Computed values

According to DFT-LDA, cubic CoMnNi2 (F-43m) has a DOS within ~0.2 eV of E_F of 1.829 states/eV per atom, a ⟨v_F⟩ of 1.363 10⁵ m/s, a spin polarization near the Fermi level of -36.89 % and a highest spin moment of any atom of 2.866 Bohr magnetons.
At the GGA-PBEsol level, cubic LaO2 (Fm-3m) (pressure: 4 GPa) shows a DOS within ~0.2 eV of E_F of 1.691 states/eV per atom and a ⟨v_F⟩ of 1.842 10⁵ m/s.